Calculations on AlBaIn in C2/m with r²SCAN yield a theoretical electronic band gap of 0.00 eV.

With r²SCAN, we obtain for CsGdO8Se2 in P-3 a μ_0M_s of 0.35 T.

Calculations on BaMgO8S2 in R-3 with r²SCAN yield an incompressibility of 58 GPa.

With r²SCAN, we obtain for Al5Ta4 in I4/mmm a real part of the dielectric constant at a wavelength of 633 nm of 2.3 and an imaginary dielectric function ε2(633 nm) of 17.

With r2SCAN+rVV10, we obtain for Er2S6Tl3Y in C2/m (remark: 4f levels left out) a theoretical Eg (direct) of 2.18 eV, a theoretical band gap including spin-orbit coupling of 1.52 eV and a theoretical minimum direct band gap with spin-orbit coupling of 1.96 eV.

With r²SCAN, we obtain for Al3La2Ni7 in P2/m an elastic stiffness constant C44 of 45.3 GPa, an elastic stiffness constant C55 of 40.8 GPa, an elastic stiffness constant C66 of 72.2 GPa, an elastic stiffness constant C15 of -4.1 GPa, an elastic stiffness constant C25 of 6.2 GPa and an elastic stiffness constant C35 of -0.5 GPa.

With r2SCAN+rVV10, we obtain for PaS3 in P2_1/m a hole mass 4° off the ab-plane normal of 1.1 m_0, a m*h,b of 2.1 m_0 and a hole eff. mass (4° from a) of 4.7 m_0.

With r²SCAN, we obtain for Br2F4TiTl2 in I4/mmm a conduction-band effective mass of 10.00 m_0.

With r2SCAN+rVV10, we obtain for Br4LiTl in I-4 a conduction-band effective mass of 0.57 m_0.

Calculations on Hf3AuGa3 in C2/m with r²SCAN yield a formation energy from the elements of -0.56 eV per atom.

Calculations on Ca6Mn7O24Sr2Ti in P1 with r2SCAN+U yield a formation energy from the elements of -2.64 eV per atom.

Calculations on C16H28Cl2N4PdS2 in P-1 with HSE yield a theoretical electronic band gap of 4.20 eV.

With r2SCAN+rVV10, we obtain for CaEuBr4 in P2/m a formation energy from the elements of -2.28 eV per atom.

With r2SCAN+rVV10 shifted to the HSE06 gap, we obtain for Ba2ZnBiSb in Cmc21 a long-wavelength index of refraction of 3.49, an ε∞ of 12.2, an optical constant n at 589 nm of 4.28, a long-wavelength birefringence of 0.041, a birefringence Δn at 589 nm of 0.267 and a direct-transition absorption onset at α = 1 × 10⁴ cm⁻¹ of 0.76 eV.

Calculations on Ca3O12SrTi4 in Pm with r²SCAN yield a hydrostatic bulk modulus of 170 GPa.

Calculations on CsCuSe3Ti in P2_1/m with r2SCAN+SOC yield a VB spin splitting of 0.00 meV, a spin-splitting parameter α of the valence band of 0.00 eV Å, a spin splitting of the conduction band of 0.00 meV and a coefficient α of the linear-in-k spin splitting in the conduction band of 0.00 eV Å.